Relaxed structures from a DFT study of interstitial O near the interface of SiO2 on Si3N4

They can include metastable forms and reference structures, such as a clean host or a free molecule. Learned potentials proposed many of the starting structures, and made any amorphous part.

A periodic cell (H22N162O151Si194), relaxed in HSE06:
529
Lattice="11.3 11.3 0 -11.3 11.3 0 0.0291 0.0511 25.4063" pbc="T T T"
Si 3.292 9.598 0.078
O -4.984 10.149 0.149
O 6.487 10.131 0.099
Si 6.909 8.572 0.209
N 1.81 6.462 0.325
Si -4.409 8.634 0.253
Si -8.069 9.739 0.312
O -0.765 10.617 0.338
O 10.459 10.567 0.334
O -2.261 17.182 0.344
O -2.261 5.915 0.356
N 4.003 11.14 0.356
N 1.824 17.785 0.375
N -0.542 19.159 0.45
N -0.547 7.899 0.455
Si -1.658 2.265 0.694
O 5.029 5.866 0.748
N 4.234 8.296 0.717
Si -1.676 13.543 0.698
N -7.094 8.376 0.814
N 1.77 9.28 0.809
O 5.016 17.23 0.808
O -0.207 2.961 0.945
O -0.231 14.246 0.926
N 1.69 20.585 0.885
Si 1.157 2.027 1.068
Si 5.555 10.948 1.09
N -7.504 11.152 1.097
Si 1.164 13.366 1.104
Si -5.138 16.053 1.067
Si 6.143 16.102 1.1
N -2.991 3.112 1.287
Si 3.495 3.817 1.325
Si -5.777 10.906 1.301
N -3.002 14.389 1.315
Si -1.27 6.636 1.413
Si 3.489 15.206 1.386
Si -1.274 17.908 1.404
O 3.317 11.723 1.485
N 6.254 12.351 1.628
N -5.013 12.324 1.657
O -8.738 13.835 1.689
N -6.195 14.79 1.72
N -4.664 7.972 1.834
N 6.625 7.975 1.816
N -2.03 12.166 1.847
N 9.261 12.187 1.824
O 2.476 14.009 1.787
N 5.092 14.83 1.77
Si 10.609 11.133 1.882
Si -0.65 11.154 1.903
N -0.075 5.531 2.006
Si 1.553 6.137 1.951
N -0.075 16.819 2.022
Si 1.539 17.472 2.001
Si -3.512 12.893 2.111
Si 7.772 12.913 2.063
N 0.666 0.89 2.218
N 2.733 4.96 2.321
Si 5.015 8.431 2.288
N 0.669 12.236 2.26
N -4.168 5.294 2.437
Si -6.262 8.417 2.38
N 2.766 16.359 2.404
N -4.18 16.581 2.417
Si 1.383 9.223 2.536
N 5.055 10.115 2.549
Si 1.305 20.519 2.581
Si -5.77 13.451 2.741
Si -3.245 3.904 2.802
N -0.245 9.78 2.83
N -6.094 10.053 2.814
Si 5.531 13.465 2.762
Si -3.257 15.199 2.819
N -2.138 7.128 2.897
H -0.941 9.046 2.889
Si -7.537 11.027 2.892
Si -3.911 18.224 2.937
N -2.154 18.41 2.88
H -1.022 20.358 2.931
N -0.321 21.087 2.858
Si -3.893 6.936 2.959
N 1.525 7.562 3.046
Si 3.752 11.121 2.989
N 1.467 18.878 3.101
N -4.218 13.853 3.436
N 7.102 13.853 3.41
Si -0.308 4.641 3.458
H 3.509 7.141 3.484
N -8.918 10.207 3.516
Si -0.317 15.947 3.484
H 3.67 18.136 3.453
N 2.412 10.186 3.563
N -6.988 12.569 3.645
N 0.881 3.44 3.737
N -1.797 3.87 3.74
N -6.895 7.486 3.69
N 4.41 7.557 3.653
Si 0.703 1.709 3.828
Si 2.39 4.25 3.834
N 4.388 12.584 3.768
N 0.872 14.764 3.795
N -1.805 15.167 3.754
Si 0.71 13.031 3.862
Si 2.379 15.575 3.881
H -1.581 1.881 4.096
H -1.563 13.216 4.126
N -0.84 1.299 4.451
Si -1.638 6.743 4.535
N -0.835 12.614 4.474
Si -1.658 18.041 4.523
N -0.129 6.029 4.635
N -4.472 7.391 4.583
N 6.811 7.392 4.554
N 2.419 5.682 4.709
Si 1.355 6.939 4.703
N -0.15 17.332 4.656
Si 1.336 18.25 4.745
N 2.397 16.994 4.777
N -9.346 12.458 4.904
N 1.974 12.461 4.916
N 3.433 3.536 4.987
N 3.422 14.854 5.031
N -2.849 5.578 5.114
Si 5.228 7.233 5.129
Si -9.41 10.733 5.102
Si 1.882 10.733 5.122
Si -7.78 13.173 5.106
N -2.876 16.875 5.102
Si -6.056 7.217 5.162
Si 3.529 13.198 5.17
H -3.873 13.776 5.21
H 7.414 13.782 5.204
Si -2.267 4.039 5.455
Si -2.275 15.348 5.469
N 0.313 10.441 5.689
N 0.321 21.723 5.671
N -2.035 7.803 5.844
Si -1.026 11.636 5.798
Si 10.278 11.62 5.779
N -2.06 19.105 5.827
Si 3.306 5.004 5.943
Si -3.51 6.866 5.923
Si -3.533 18.169 5.903
N 4.862 5.689 5.998
N -3.232 14.032 5.971
N 8.054 14.039 5.964
Si 3.306 16.316 5.99
N 4.872 16.98 6.03
N 1.867 7.711 6.194
N -8.228 10.155 6.237
N 1.848 19.023 6.236
N 3.055 10.167 6.273
N -2.387 10.703 6.28
N 8.91 10.7 6.27
H -0.443 5.01 6.366
H -5.746 10.682 6.424
H 5.53 10.699 6.443
H -0.482 16.358 6.392
N 5.056 8.295 6.534
N -1.118 4.31 6.647
N -6.239 8.287 6.556
N -7.126 12.844 6.682
N 4.16 12.86 6.743
N -1.147 15.65 6.676
Si -7.947 8.539 6.806
Si 3.352 8.541 6.795
Si -2.011 9.105 6.894
Si -2.021 20.4 6.886
Si -7.02 11.142 6.967
Si 4.261 11.155 7.004
N -0.574 0.856 7.318
N -0.581 12.172 7.338
N 2.278 5.178 7.354
N -4.292 6.57 7.397
Si 0.343 10.662 7.396
N 2.29 16.49 7.403
Si -5.517 16.589 7.412
Si 5.799 16.587 7.438
N -4.31 17.873 7.38
Si 0.346 21.943 7.377
Si -3.835 13.808 7.556
Si 7.466 13.803 7.555
N -5.243 14.86 7.64
Si 1.831 6.802 7.725
N -3.611 9.178 7.737
N 7.68 9.177 7.727
Si 7.97 10.909 7.746
N 6.065 14.859 7.67
Si -4.975 8.148 7.85
Si 6.315 8.15 7.836
Si -3.327 10.912 7.751
Si 1.832 18.111 7.76
N -4.509 12.187 7.918
N 6.79 12.186 7.926
N -0.555 20.589 7.945
N -0.549 9.301 7.953
N -9.673 11.51 8.134
Si -6.624 13.859 8.08
Si 4.677 13.873 8.126
Si -1.044 3.798 8.237
N 1.622 11.531 8.156
N 0.589 3.161 8.266
N 3.164 7.7 8.316
N 0.581 14.48 8.277
Si -1.054 15.118 8.258
N 3.171 19.009 8.337
Si 0.533 1.498 8.406
Si 0.525 12.818 8.424
N -2.369 2.72 8.502
N -2.379 14.036 8.517
Si 1.958 4.074 8.616
N -7.089 10.853 8.695
N 4.206 10.857 8.725
Si 1.954 15.382 8.651
N 4.897 5.554 8.831
N 0.584 6.961 8.922
N -8.035 14.398 8.872
N 3.265 14.412 8.915
N 4.914 16.858 8.855
N 0.581 18.262 8.95
N -2.43 11.18 9.19
N 8.875 11.164 9.181
Si -5.643 11.682 9.232
Si 5.658 11.686 9.249
Si 0.237 8.611 9.291
Si 0.227 19.915 9.297
Si -6.997 7.027 9.445
Si 4.296 7.024 9.43
Si -8.712 10.975 9.425
Si 2.583 10.984 9.444
N -5.678 8.158 9.463
N 5.613 8.156 9.451
N -1.079 4.87 9.574
Si -1.898 12.775 9.586
Si 9.409 12.759 9.574
N -1.087 16.179 9.604
H -6.029 16.292 9.585
H 5.287 16.302 9.615
N -6.21 13.171 9.7
N 5.09 13.17 9.734
N 1.685 9.556 9.859
N 1.682 20.857 9.857
N -0.211 1.268 9.963
N -0.219 12.588 9.979
H -1.917 4.828 10.132
N 1.712 4.845 10.146
Si 0.247 5.75 10.184
H -1.921 16.125 10.167
N 1.7 16.144 10.182
Si 0.242 17.056 10.214
N -4.839 10.664 10.297
N 6.466 10.653 10.295
Si -7.742 13.603 10.403
Si 3.555 13.605 10.437
Si -3.254 11.196 10.679
Si 8.052 11.181 10.67
N -8.895 12.298 10.657
N 2.398 12.304 10.68
Si -5.427 9.149 10.84
Si 5.868 9.142 10.835
N -0.399 8.683 10.882
N -0.4 19.99 10.891
N 3.868 6.495 11.023
H -2.506 7.041 11.028
N -2.864 12.891 10.984
N 8.441 12.877 10.969
N 3.867 17.796 11.034
H -2.502 18.347 11.039
Si 2.929 5.026 11.334
Si 0.651 0.856 11.362
Si 0.644 12.168 11.375
Si 2.925 16.329 11.36
Si 1.167 9.214 11.455
Si 1.174 20.513 11.456
N -7.636 14.778 11.699
N 3.655 14.781 11.729
N -0.135 6.253 11.82
Si -1.331 7.538 11.755
N -0.134 17.565 11.848
Si -1.331 18.847 11.769
O 7.049 8.744 11.911
O -4.242 8.755 11.912
N -6.82 9.171 11.912
N 4.474 9.168 11.906
N -2.591 10.769 12.229
N 8.703 10.758 12.226
Si -7.532 7.639 12.315
Si 3.763 7.636 12.307
N -10.341 10.677 12.267
N 0.941 10.678 12.265
N 2.036 8.013 12.38
N 2.04 19.32 12.394
Si -2.219 12.48 12.493
Si 9.078 12.47 12.481
N -0.515 1.58 12.581
N -0.514 12.898 12.6
O 2.231 5.417 12.761
O 2.236 16.73 12.788
Si 1.151 6.614 12.91
O -5.708 16.039 12.933
O 5.597 16.035 12.935
Si 1.154 17.926 12.936
Si -3.853 9.944 12.995
Si 7.44 9.934 12.993
N -5.205 11.063 13.031
N 6.089 11.056 13.028
Si -6.782 14.831 13.244
N -1.69 8.164 13.308
Si -6.676 10.238 13.313
Si 4.615 10.235 13.308
Si 4.519 14.834 13.266
N -1.698 19.471 13.319
H -1.122 8.979 13.509
O -8.023 11.117 13.513
O 3.269 11.119 13.503
H -1.129 20.285 13.526
O -5.894 13.542 13.587
O 5.398 13.535 13.591
N -6.64 7.054 13.749
N 4.645 7.053 13.75
O -3.261 12.946 13.673
O 8.028 12.944 13.651
Si -9.583 10.738 13.786
Si 1.708 10.747 13.78
Si -5.29 5.962 13.905
O -3.846 6.754 13.874
Si 6.504 12.442 13.946
Si -5.301 17.263 13.911
O -3.854 18.052 13.888
Si -4.791 12.448 13.953
Si 0.104 1.854 14.124
Si 0.12 13.18 14.138
O 1.145 3.076 14.208
O 1.185 14.381 14.209
O 0.83 6.878 14.486
Si -2.89 7.939 14.507
O 0.838 18.191 14.514
Si -2.894 19.237 14.517
O 3.575 3.72 14.595
N -3.722 9.443 14.64
O 1.521 9.422 14.647
N 7.567 9.438 14.644
O -10.357 11.859 14.611
O 0.938 11.866 14.614
O 3.596 15.031 14.629
O 1.528 20.724 14.675
N -6.439 9.543 14.895
N 4.847 9.542 14.893
O -1.085 2.062 15.172
Si -6.773 7.915 15.241
Si 4.505 7.916 15.242
O -1.043 13.443 15.205
O -5.092 5.16 15.309
O -5.112 16.463 15.318
Si 2.229 3.275 15.409
Si 1.518 8.02 15.426
Si 2.244 14.581 15.433
O -4.904 11.83 15.465
O 6.393 11.829 15.459
Si 1.541 19.322 15.457
Si -5.002 10.191 15.623
Si 6.285 10.191 15.621
O 3.032 7.633 15.823
O 3.059 18.927 15.826
O -2.199 7.748 15.95
O -2.186 19.045 15.953
O -8.878 13.165 16.238
O -5.663 7.388 16.327
O 5.61 7.389 16.335
O 2.425 13.164 16.256
O 1.518 4.349 16.444
O 1.525 15.651 16.47
Si -4.966 5.956 16.704
Si -4.98 17.264 16.712
Si -1.081 1.935 16.773
O -0.792 5.798 16.82
O 0.772 8.255 16.828
Si -1.049 13.261 16.803
O -0.806 17.073 16.842
O 0.835 19.531 16.884
Si -2.005 6.779 17.224
O -5.119 9.955 17.234
O 6.163 9.963 17.233
O -2.53 12.795 17.167
O 8.749 12.772 17.181
Si -2.005 18.078 17.233
O 0.095 0.962 17.274
O -3.477 6.083 17.329
O 0.1 12.243 17.275
O -3.488 17.403 17.332
O -0.786 3.355 17.432
Si 0.18 4.629 17.36
Si -9.601 12.185 17.365
Si 1.705 12.175 17.38
Si 0.204 15.945 17.409
O -9.326 10.564 17.478
O 1.972 10.55 17.485
O -0.724 14.642 17.535
O -5.823 16.402 17.744
O 5.476 16.399 17.728
Si 1.212 9.218 18.065
Si 1.235 20.54 18.101
O -6.597 14.061 18.379
O 4.695 14.075 18.396
Si -3.31 13.061 18.544
O -1.647 7.494 18.646
Si -5.448 10.749 18.614
Si 5.841 10.748 18.619
Si 7.978 13.059 18.56
O -4.001 14.525 18.551
O 7.288 14.525 18.575
O -1.635 18.801 18.649
O -6.906 11.432 18.744
O -4.452 11.982 18.723
O 6.836 11.981 18.741
O 2.279 12.845 18.741
O -9.018 12.851 18.722
Si -5.475 15.176 18.721
Si 5.818 15.193 18.731
O -0.19 20.982 18.737
O -0.185 9.659 18.761
O 4.388 11.439 18.766
O 0.549 4.968 18.875
O 0.591 16.363 18.905
O 2.1 8.291 19.084
Si -7.456 12.909 19.125
Si 3.842 12.919 19.146
O 2.115 19.692 19.194
Si -1.328 8.815 19.543
Si -1.311 20.13 19.538
O -2.24 12.791 19.714
O 9.047 12.79 19.732
O -2.737 9.567 19.757
O 8.575 9.569 19.756
O -5.255 9.82 19.933
O 6.045 9.798 19.921
O 3.837 6.449 20.122
O -5.518 15.867 20.173
O 5.773 15.927 20.163
O 3.862 17.86 20.214
Si 2.493 7.343 20.354
Si 0.71 4.871 20.47
Si 0.767 16.247 20.503
Si 2.527 18.76 20.478
O 1.823 3.73 20.721
O -7.373 13.355 20.673
O 3.938 13.379 20.689
O 1.878 15.096 20.726
O 1.292 6.349 20.836
Si 7.382 9.805 20.841
Si -3.917 9.828 20.852
O 1.339 17.722 20.913
Si 4.848 5.553 21.044
O -0.694 20.025 21.047
O -0.744 8.691 21.064
Si 4.868 16.905 21.077
Si -2.305 12.265 21.24
O -0.667 4.475 21.278
Si 8.964 12.255 21.256
O -0.603 15.81 21.305
Si 3.129 3.187 21.501
O -3.612 11.306 21.495
O 7.669 11.279 21.5
Si 3.165 14.527 21.52
O 2.836 8.313 21.596
O -1.039 11.324 21.585
O 10.241 11.335 21.61
O 2.891 19.742 21.725
O 3.993 4.492 21.926
O 5.781 6.504 21.937
O -5.486 6.524 21.984
O -4.013 8.698 22.008
O 7.298 8.65 21.973
O -2.281 13.668 22.048
O 4.033 15.826 21.954
Si -0.469 9.914 22.124
O 8.948 13.658 22.069
Si -0.452 21.233 22.133
O 1.124 10.16 22.298
O 1.125 21.54 22.358
Si -1.271 3.507 22.471
Si -1.207 14.814 22.475
Si 6.833 7.342 22.829
Si 2.15 9.037 22.838
O -8.64 13.722 22.819
O 2.699 13.766 22.84
Si -4.471 7.395 22.88
O -0.021 2.65 23.008
Si -9.099 9.198 22.967
O 0.036 13.961 23.035
O -3.201 17.707 23.229
O -3.193 6.477 23.284
O -1.154 9.477 23.516
O -1.146 20.739 23.5
Si 1.405 2.908 23.68
O -1.975 4.309 23.695
O 1.45 4.586 23.74
O 1.222 8.056 23.744
Si 1.455 14.246 23.717
O -1.927 15.591 23.701
O 1.486 15.925 23.767
O 1.299 19.44 23.807
O 3.283 9.549 23.859
O 3.692 6.473 23.97
O 3.698 17.847 24.024
O -8.074 9.833 24.065
Si -2.954 5.359 24.445
N 6.15 7.732 24.353
N -5.162 7.787 24.401
Si -2.936 16.627 24.422
Si 2.54 5.468 24.57
Si 2.56 16.815 24.61
H -1.747 1.825 24.732
H -1.797 13.103 24.738
O 1.5 1.867 24.918
O -4.365 4.773 25.037
O 1.577 13.226 24.968
O -4.34 16.02 25.008
Si 4.749 7.084 25.071
Si -6.572 7.171 25.145
Si -1.316 9.297 25.109
Si -1.323 20.531 25.087
O 3.345 4.201 25.182
O 3.368 15.557 25.233
O 8.489 8.73 25.321
Si 1.094 7.981 25.355
O -2.832 8.906 25.387
Si 1.105 19.296 25.399
